Calculated properties

Within MACE-MPA-0 (machine-learned potential), Li₅SbO (space group F-43m, No. 216) (remark: without LO-TO splitting) is found to have a highest Γ-point phonon frequency of 775 cm-1.
In₃GaSe₄ (space group P3m1, No. 156) (uniaxially strained by -0.5% along [0001]) was studied in PET-OMAD-S+D3(BJ) (machine-learned potential), where its wavenumber of the lowest-lying optical phonon at the Brillouin zone centre (negative if imaginary) equals 22.29 cm-1.
Ba₃ZrSn₂O₉ (space group Cmmm, No. 65) was studied in rigid-ion Morse (force field) (remark: without LO-TO splitting), where its highest Γ-point phonon frequency equals 856 cm-1.
HfRuTiN₃ (space group P3m1, No. 156) was studied in DFT (PBE), where its formation energy from the elements equals -1.0 eV atom⁻¹.
CaSn₃Se₂S₂ (space group P4/mmm, No. 123) ((001) in-plane biaxial strain of -2%) was studied in DFT (LDA), where its energy relative to the unstrained structure equals 10.68 meV per atom and its ⟨σ_∥⟩ (tension positive) equals -3.725 GPa.
Mn₂CoNi (space group Pmmm, No. 47) ((001) in-plane biaxial strain of +2%) was studied in AM05, where its density of electronic states g(E) within roughly 0.4 eV on either side of the Fermi level equals 1.335 states/eV per atom and its largest local spin magnetic moment μ_spin equals 2.277 Bohr magnetons.
Within DFT (PBE), ZrNb₂MoN₄ (space group P2/m, No. 10) (in the unit cell of TiNb₂MoN₄) is found to have a density of electronic states g(E) within roughly 0.2 eV on either side of the Fermi level of 0.272 states/eV per atom.
Pb₂TiSnO₆ (space group I4/m, No. 87) ((110) in-plane biaxial strain of +0.5%) was studied in DFT (LDA) (remark: doubtful), where its direction-averaged hole mass m_h (harmonic mean) equals 0.577 mₑ.
TiTaAl6 (space group Cmmm) (+1.5% biaxial strain in the (010) plane) was studied in EAM (force field) (remark: doubtful: it relaxed to a cell whose proportions differ from the given one's by over 8%), where its energy relative to the unstrained structure equals 1.557 meV per atom and its ⟨σ_∥⟩ (tension positive) equals 0.978 GPa.
Within hybrid DFT (HSE06), Ag₆MnO₄ (space group P6₃mc, No. 186) is found to have a calculated band gap E_g of 0.0 eV.
PdNi₃ (space group Cmmm, No. 65) was studied in PET-OMat-S (machine-learned potential), where its mean atomic volume equals 12 Å3/atom.
BAlAsSb (space group Pmm2, No. 25) was studied in DFT (PBEsol) (remark: without LO-TO splitting), where its highest Γ-point phonon frequency equals 562 cm-1.
Sn₄C₃Ge (space group P3m1, No. 156) ((11-20) in-plane biaxial strain of -0.75%) was studied in PW91, where its density of electronic states g(E) within roughly 0.2 eV on either side of the Fermi level equals 0.221 states/eV per atom, its energy relative to the unstrained structure equals 0.787 meV per atom and its ⟨σ_∥⟩ (tension positive) equals -1.026 GPa.
Within DFT (PBE), AgInSn (space group F-43m, No. 216) is found to have a density of electronic states g(E) within roughly 0.2 eV on either side of the Fermi level of 0.327 states/eV per atom, a Fermi-surface average of v_F of 9.308 10⁵ m/s, a C11 of 43.26 GPa, a C12 of 44.04 GPa and a C44 of -1.34 GPa.
A two-dimensional crystal of MoReS₄ (in-plane ε_xx = ε_yy = +1.6%) was studied in DFT (PBE), where its average distance from each atom to its closest neighbor equals 2.396 Å, its vertical height h between the lowest and highest atoms equals 3.183 Å, its minimum first-shell coordination distance d_min of Re equals 2.381 Å and its largest Re–ligand distance in the first coordination shell equals 2.414 Å.
L12 NiPt3 (space group Pm-3m) was studied in WC, where its magnetic moment equals 0.0 μ_B/atom.